CaFeTeO6 in P312, neutral H interstitial, 27-atom cell; HSE06; calculated ε(lowest unoccupied) − ε(highest occupied): 0.247 eV; net spin magnetic moment per cell: 13 μB; largest local magnetic moment (spin contribution): 3.762 μB